DFT results

HfZrO4 (Pc), La on Zr's site next to Y on Hf's site, polar orthorhombic phase, Hf and Zr in alternate (001) planes, charge -1, spin 1/2, about C1 symmetry, nucleus: Hf with 7 O at 2.01 to 2.34 Å, 2.06 Å from the atom with the most spin by HSE06 (remark: this charge is never the stable one) -> net spin on the atom (in its Voronoi cell) -0.012 electrons, net s spin on the atom (in its PAW sphere) -0.001 electrons, net p spin on the atom (in its PAW sphere) -0.001 electrons, net d spin on the atom (in its PAW sphere) -0.012 electrons
HfO2 (Pca21), Y on Hf's site next to a vacancy of O, charge 0, spin 1/2, on the O site with 3 Hf at a mean 2.10 Å, about C1 symmetry, nucleus: Y with 7 O at 2.21 to 3.01 Å, part of the defect, 3.79 Å from the atom with the most spin by PBEsol on HSE06 geometries (remark: the electron may be partly the host's own) -> net spin on the atom (in its Voronoi cell) 0.197 electrons
GaP (gallium phosphide), vacancy-H pair (V$_{\mathrm{Ga}}$–H$_{\mathrm{i}}$), charge -1, spin 1/2, about Cs symmetry, nucleus: P with 3 Ga at 2.35 to 2.36 Å, with the most spin by PBEsol on HSE06 geometries -> net spin on the atom (in its Voronoi cell) 0.415 electrons
GaAs (gallium arsenide), B-O pair (B$_{\mathrm{Ga}}$–O$_{\mathrm{As}}$), charge 0, spin 1/2, about C3v symmetry, nucleus: Ga with 4 As at 2.45 to 2.46 Å, 6.51 Å from the atom with the most spin, mean of 3 alike by PBEsol on HSE06 geometries (remark: this charge is never the stable one) -> net spin on the atom (in its Voronoi cell) 0.003 electrons
cubic diamond (carbon), substitutional Cr atom, charge 0, spin 1, about Td symmetry, nucleus: Cr with 12 C at 1.78 to 2.57 Å, part of the defect and with the most spin by HSE06 -> net spin on the atom (in its Voronoi cell) 1.977 electrons, net s spin on the atom (in its PAW sphere) 0.016 electrons, net p spin on the atom (in its PAW sphere) -0.016 electrons, net d spin on the atom (in its PAW sphere) 2.010 electrons
InP (indium phosphide), In-on-P antisite, charge +3, spin 1/2, about Cs symmetry, nucleus: In with 3 P at 2.49 to 2.56 Å and 1 In at 2.87 Å, 2.87 Å from the atom with the most spin, mean of 2 alike by DD-PBE0 on HSE06 geometries (remark: this charge is never the stable one) -> net spin on the atom (in its Voronoi cell) 0.138 electrons
Si (silicon), S-Sb pair (S$_{\mathrm{Si}}$–Sb$_{\mathrm{Si}}$), charge 0, spin 1/2, about C3v symmetry, nucleus: Si with 4 Si at 2.36 Å, 4.46 Å from the atom with the most spin, mean of 3 alike by HSE06 (remark: the cell is far too small for this state) -> net spin on the atom (in its Voronoi cell) 0.002 electrons, net s spin on the atom (in its PAW sphere) 0.001 electrons
AlN (aluminum nitride), Zr-Zr pair (Zr$_{\mathrm{Al}}$–Zr$_{\mathrm{Al}}$), charge -1, spin 1/2, about Cs symmetry, nucleus: Zr with 5 N at 2.10 to 2.79 Å, part of the defect, 2.79 Å from the atom with the most spin by HSE06 -> net spin on the atom (in its Voronoi cell) 0.181 electrons, net s spin on the atom (in its PAW sphere) 0.010 electrons, net p spin on the atom (in its PAW sphere) 0.010 electrons, net d spin on the atom (in its PAW sphere) 0.060 electrons, net f spin on the atom (in its PAW sphere) 0.001 electrons